Compound, Case, Theory, Remark, Result
pristine (100) surface of TiN, "reaction RuO4 → RuO3* + O* at a full inhibitor layer of trimethoxy(propyl)silane (bound by Si(nPr)(OMe)3 → SiC5H13O2* + CH3O*; 1.7 per nm²), less one molecule per cell,, 1.78 nm² slab cell, gas phase at 10 Pa", transition-state theory on optB88-vdW//r2SCAN+rVV10, "not checked against measurements; from a constrained structure, not a true saddle; its electronic state is in doubt; with estimated vibrations", log10 of the fraction of impinging molecules that react at 250 °C 0.0
amorphous SiO2 with 4.1 OH per nm², "reaction [C2H3O2]* + Mo(C6H6)2 → [C2H3O2]Mo(C6H6)* + C6H6 at a full inhibitor layer of acetic acid (bound by AcOH + OH* → C2H3O2* + H2O; 3.4 per nm²), less one molecule per cell,, 1.45 nm² cell, gas at 10 Pa", transition-state theory on rev-vdW-DF2//r2SCAN+rVV10, "not checked against measurements; a structure isn't fully relaxed; from a constrained structure, not a true saddle; one patch of a glass that a learned potential made; the slab has a lower form; with estimated vibrations", log10 of the fraction of impinging molecules that react at 250 °C -16.5
bare Mo(110) surface, "reaction MoO2Cl2 → MoO2Cl* + Cl* at a full inhibitor layer of benzotriazole (bound by benzotriazole → C6H5N3*; 2.0 per nm²), less one molecule per cell,, 1.54 nm² slab cell, gas phase at 10 Pa", transition-state theory on optB88-vdW//r2SCAN+rVV10, not checked against measurements; an upper limit; with estimated vibrations, log10 of the fraction of impinging molecules that react at 400 °C 0.0
bare W(110), "reaction Mo(PhEt)2 → C16H19Mo* + H* (by C-H scission; Mo(PhEt)2 = bis(ethylbenzene)molybdenum) at a full inhibitor layer of pyridine (bound by pyridine → C5H4N* + ½ H2; 4.7 per nm²), less one molecule per cell,, 1.48 nm² cell, gas at 10 Pa", transition-state theory on rev-vdW-DF2//r2SCAN+rVV10, "not checked against measurements; a spectator ligand has slipped on or left its metal; a structure isn't fully relaxed; other bonds change too; the inhibitors move aside, over an unknown barrier; with estimated vibrations", log10 of the fraction of impinging molecules that react at 250 °C -5.9
"W native oxide, modeled as a-WO3 with 4.1 OH/nm²", "reaction Ru(cymene)(chd) → Ru(cymene)* + chd (Ru(cymene)(chd) = (1,3-cyclohexadiene)(p-cymene)ruthenium), 1.46 nm² slab cell, gas phase at 10 Pa", transition-state theory on optB88-vdW//r2SCAN+rVV10, "r2SCAN+rVV10 missed its lab check on sticking probabilities; a lower path may exist; an upper limit; from a constrained structure, not a true saddle; one patch of a glass that a learned potential made; with estimated vibrations", log10 of the fraction of impinging molecules that react at 250 °C -8.9